Within DFT-r2SCAN, the (111) face of cesium hexabromouranate(IV) (Fm-3m) (19.1 Å thick film) (remark: doubtful: the run may have ended in a false, metastable or unconverged electronic or spin state) is found to have a computed band gap of 0.90 eV.

Within DFT-HSE06, a neutral O interstitial in YScIn2N4 (Cmmm) (32-atom cell) is found to have a computed widest gap near the Fermi level of 1.342 eV and a computed gap between filled and empty levels of 1.342 eV.

Within DFT-HSE06, the (100) face of calcium magnesium selenide (Ca<sub>2</sub>MgSe<sub>3</sub>) (Immm) (8.1 Å thick film) is found to have a surface energy of 0.77 J/m2.

the Ca-Cu compound Ca<sub>3</sub>Cu<sub>2</sub> (P4/mbm) was studied in GAM, where its density of states within about 0.4 eV of the Fermi level equals 0.689 states/eV per atom.

Within DFT-PBEsol, the point defect Ru<sub>Nb</sub> in strontium aluminum niobate (Fm-3m) (1 in every 4 substituted) is found to have a computed widest gap near the Fermi level of 1.524 eV and a computed gap between filled and empty levels of 0.844 eV.

The (100) face of strontium gold antimonide (Sr<sub>2</sub>Au<sub>2</sub>Sb) (Immm) (11.4 Å thick film) was studied in DFT-PBEsol, where its work function equals 3.21 eV.

Within SevenNet-l3i5 (machine-learned potential), the point defect Sr<sub>La</sub> in lanthanum orthoantimonate (C2/c) (1 in every 8 substituted) is found to have a substitution energy of 3.00 eV.

A neutral C interstitial in Ti3Co5B2 (P4/mbm) (40-atom cell, from the pure elements) was studied in DFT-PBEsol (remark: doubtful), where its formation energy equals 1.04 eV.

The neutral point defect Al<sub>Sb</sub> (site 2 of 5) in AlGa<sub>5</sub>PSb<sub>5</sub> (P1) (supercell size: 24 atoms, reference: pure elements) was studied in DFT-r2SCAN (remark: doubtful), where its formation energy equals 1.52 eV.

Within DFT-HSE06, Ru substituting for Pb in rock-salt PbSe (Fm-3m) (1 in 16) is found to have a computed gap between filled and empty levels of 0.413 eV.

Ca<sub>3</sub>Ge<sub>2</sub>O<sub>8</sub>Sr (Amm2) was studied in MACE-MPA-0 (machine-learned potential), where its highest zone-centre vibration of the computed cell equals 762.2 cm⁻¹ and its energy of mixing from Ca2GeO4 and Sr2GeO4 in the I4/mmm structure equals 9.743 meV/atom.

The (11-20) face of molybdenum manganese gallium carbide (Mo<sub>3</sub>MnGa<sub>2</sub>C<sub>2</sub>) (P3m1) (6.0 Å thick film) was studied in DFT-HSE06, where its density of states within about 0.2 eV of the Fermi level equals 0.314 states/eV per atom, its spin polarisation near the Fermi level equals 20.08 % and its largest spin moment on one atom equals 3.679 μB.